Simulation summary

Crystal	Symmetry	Case	Method	Remark	Result
clean Si0.25Ge0.75(001)-2×1	-	band of the umbrella of GeH3 bonded to Si (one mode per cell) at the reacting site after the step GeH4(g) → GeH3* + H* (at the two atoms of one dimer (bare Si and bare Si)), 2.5 nm² cell	GGA-PBEsol	the product may have lower forms	harmonic wavenumber 737 cm-1
surface-hydroxylated α-Al2O3(0001) with bridge-bonded OH at an areal density of 15.3 nm⁻²	-	band of the symmetric Si-C stretch of CH3 bonded to Si (mixed with the skeletal bend at Al bonded to six O; one mode per cell) at the reacting site after the step O-H* + SiMe3Cl → O-SiMe3* + HCl, 1.4 nm² cell	rev-vdW-DF2	such values missed their lab check in r2SCAN+rVV10; the product may have lower forms; less sure, as it couples to atoms that were held	harmonic wavenumber 625 cm-1
monoclinic HfO2	#14	H_{i}-Si_{Hf} associate, charge -1, C1 symmetry, local vibrational mode: the 2nd highest of 6, a bend or wag of H across its bond to Si	r²SCAN	-	harmonic wavenumber 983 cm-1; harmonic wavenumber (³⁰Si in place of ²⁸Si at the defect's Si) 981 cm-1
H-terminated Ge(001)-(2×1)	-	band of the wag of GeH2 bonded to two Ge (mixed with the twist of GeH2 bonded to two Ge; 2 modes per cell) at the reacting site before the step H* + H* → H2(g) (with both atoms from the first of two neighbouring top atoms that aren't dimerised (GeH-H and GeH-H); each site atom also has an outer H), 2.6 nm² cell	r²SCAN+rVV10	-	harmonic wavenumber (intensity-weighted mean) 584 cm-1; harmonic wavenumber with D in place of H 419 cm-1
AlN(10-10), with one NH2 on each top Al and one H on each top N	-	band of the bend of NH bonded to Al and Si (mixed with the Al-N stretch of NH bonded to Al and Si; symmetric Si-C stretch of CH3 bonded to Si; the lower in wavenumber of 2 such; one mode per cell) at the reacting site after the step N-H* + SiMe3(NMe2) → N-SiMe3* + HNMe2, 0.9 nm² cell	rev-vdW-DF2	the product may have lower forms; less sure, as it couples to atoms that were held	harmonic wavenumber 537 cm-1
alpha-quartz SiO2	#154	N_{O}-C_{Si} associate, charge 0, C1 symmetry, local vibrational mode: the 3rd highest of 4, in a phonon gap	r²SCAN	its lab check passed, but had no case like this; may lie within the host's longitudinal optical band	harmonic wavenumber 904 cm-1; harmonic wavenumber (¹³C in place of ¹²C at the defect's C) 893 cm-1; harmonic wavenumber (¹⁵N in place of ¹⁴N at the defect's N) 901 cm-1
Si	-	Se_{Si}-N_{Si} associate, charge +1, C3v symmetry, local vibrational mode: the only one, 2-fold degenerate	PBEsol at r²SCAN's lattice	-	harmonic wavenumber (64-site cell) 683 cm-1
(0001)-oriented β-Si3N4 with 6.0 NH2 and 6.0 NH surface species per nm²	-	band of the antisymmetric Si-N stretch of NH bonded to two Si (mixed with the bend of NH bonded to two Si; one mode per cell) at the reacting site before the step N-H* + MoF6 → N-MoF5* + HF, 1.5 nm² cell	rev-vdW-DF2	such values missed their lab check in r2SCAN+rVV10; less sure, as it couples to atoms that were held	harmonic wavenumber 926 cm-1